DFT results

| compound | case | functional | remark | result |
|---|---|---|---|---|
| an adlayer of CH3C on Co/Si-terminated CoSi(100) | 1.17 nm² cell | r²SCAN+rVV10//rev-vdW-DF2 | not checked against measurements; the surface itself rearranges; the slab's lower magnetic state isn't used | mean formation energy per adsorbate (8.5 per nm², against CH4(g) and H2(g)) 2.55 eV; mean formation energy per adsorbate (10.2 per nm², against CH4(g) and H2(g)) 2.73 eV |
| AlN | Co-on-Al substitution (CoAl) | DD-RSH-CAM | less sure for a partly filled d or f shell; this method missed its lab check | transition level above valence band (+1/0) 0.60 eV; transition level below conduction band (+1/0) 5.80 eV; transition level above valence band (0/-1) 2.51 eV; transition level below conduction band (0/-1) 3.89 eV |